r²SCAN predicts that the (100) facet of tetragonal Ti₅LaSr₃NaO₁₅ in I-42m, tetragonal has an ionization potential of 6.48 eV.

r2SCAN+rVV10 predicts that CsBa20O20 in P1 has a bulk modulus of 69 GPa.

r2SCAN+rVV10 gives hexagonal InCaN in P6₃mc, hexagonal a volume of 18.4 Å³ per atom.

r2SCAN+rVV10 gives tetragonal Sc₄GeSe₃ in I4/mmm, tetragonal a formation energy of -1.69 eV per atom.